[TASK on r2SCAN geometries] 4H-SiC (P63mc) with a substitutional Pb concentration of 1.3×10²¹/cm³ (2.78% of C lattice sites), neutral dopant in a periodic supercell, hexagonal site with 4 Si neighbors, undoped r2SCAN lattice parameters, 3m site symmetry, without SOC (remark: not checked against measurements; another form is close in energy, and other methods may prefer it): theoretical Ē(Pb p, gap) − EV = 1.16 eV, theoretical onset of the Pb p impurity band in the band gap, measured from the valence band top = 0.58 eV, theoretical top of the Pb p level in the gap, above the valence band edge = 1.89 eV, fractional occupation of the Pb p impurity level within the gap = 100 %, Pb share of the in-gap Pb p level = 33 %